[DFT (r2SCAN)] VMo8 (I4/mmm): shear modulus G = 121 GPa, E = 316 GPa, lateral contraction ratio ν = 0.30, D_calc = 9.82 g/cm3, incompressibility K = 264 GPa, universal anisotropy = 0.31
[DFT (r2SCAN)] ScZr4Ru5 (P4/mmm): shear modulus G = 87.2 GPa, E = 226 GPa, lateral contraction ratio ν = 0.29, D_calc = 8.86 g/cm3, incompressibility K = 182 GPa, universal anisotropy = 0.47
[DFT (r2SCAN)] RhPd2Sb4 (C2/m): shear modulus G = 44.7 GPa, E = 118 GPa, lateral contraction ratio ν = 0.31, D_calc = 8.85 g/cm3, incompressibility K = 105 GPa, universal anisotropy = 0.81
[DFT (r2SCAN)] IrSn4 (Ccce): shear modulus G = 41.0 GPa, E = 106 GPa, lateral contraction ratio ν = 0.29, D_calc = 9.56 g/cm3, incompressibility K = 83.3 GPa, universal anisotropy = 0.26
[r2SCAN+rVV10] Te2SO7 (Pmn21): shear modulus G = 24.7 GPa, E = 62.6 GPa, lateral contraction ratio ν = 0.27, D_calc = 4.85 g/cm3, incompressibility K = 38.1 GPa, universal anisotropy = 0.84; vs experiment: density 4.61 g/cm³ (calculated from X-ray cell)
[DFT (r2SCAN)] BaZn6Si2 (P4/mmm): shear modulus G = 37.6 GPa, E = 93.0 GPa, lateral contraction ratio ν = 0.24, D_calc = 6.01 g/cm3, incompressibility K = 54.7 GPa, universal anisotropy = 1.8
[DFT (r2SCAN)] CaScPd2As2 (P63/mmc): shear modulus G = 34.5 GPa, E = 91.6 GPa, lateral contraction ratio ν = 0.33, D_calc = 6.48 g/cm3, incompressibility K = 82.7 GPa, universal anisotropy = 0.40
[DFT (r2SCAN)] Li2Pr2Ge3 (Cmcm): shear modulus G = 49.7 GPa, E = 119 GPa, lateral contraction ratio ν = 0.20, D_calc = 5.81 g/cm3, incompressibility K = 65.0 GPa, universal anisotropy = 0.27